DFT results

* Ag2 Ni1 Sn1 [P4/nmm], (100) face, 6.2 Å thick film: GGA-PBE (remark: doubtful: it includes the strain energy of another functional's geometry) surface energy 0.81 J/m²
* Al1 Cu1 [R$\bar{3}$m], (11$\bar{2}$0) face, 4.2 Å thick film: EAM (force field) surface energy 1.47 J/m²
* Ag1 Cu1 Sn1 [I4/mmm], (001) face, 19.2 Å thick film: r²SCAN surface energy 0.52 J/m²
* Hf2 N3 Zr2 [R3m], (11$\bar{2}$0) face, 8.0 Å thick film: r2SCAN+rVV10 (remark: doubtful: it includes the strain energy of another functional's geometry) surface energy 2.67 J/m²
* TiMoN2 [P-3m1], (10-10) surface, 4.9 Å film: rVV10 (remark: doubtful: it includes the strain energy of another functional's geometry) surface energy 2.12 J/m²
* N4 Ti7 Zr1 [Amm2], (010) face, 7.0 Å thick film: r²SCAN surface energy 2.42 J/m²
* Al1 As1 Ga1 Sb1 [R3m], (11$\bar{2}$0) face, 10.6 Å thick film: GGA-PBE surface energy 0.51 J/m²
* rock-salt YN [Fm$\bar{3}$m], (110) face, 6.9 Å thick film: PET-MAD-S 1.6 (machine-learned potential) surface energy 2.20 J/m²